First-principles data

(001)Si/SiO2 structure (model no. 4), O atom (bonded to 2 Si at 1.61 to 1.63 Å with an angle of 139°; 6.5 Å into the amorphous SiO2 from the interface) in a stack
functional: r²SCAN ΔSCF on HSE06 geometries
remark: atoms' shifts narrowly missed their lab check; one small model of the interface
E_B − ⟨E_B⟩ for O 1s (average taken inside the amorphous SiO2): 0.03 eV

alpha-cristobalite SiO2 (101) surface, single silanol coverage 4.9 /nm², reaction O-Hf(NEt2)3* + H2O → O-Hf(NEt2)2(OH)* + HNEt2 (co-reactant's ligand exchange; following O-H* + Hf(NEt2)4 → O-Hf(NEt2)3* + HNEt2; the grafted Hf is bonded to one O and one OH of the surface), 1.63 nm² cell
functional: r²SCAN+rVV10
q_Bader of the reacting Hf atom at the TS: 2.50 e
q_Bader of the reacting N atom at the TS: -1.27 e